YGaSi [Imma, orthorhombic]; DFT-r2SCAN; interband ε_2 at 3 eV 14; interband ε_2 at 5 eV 9.4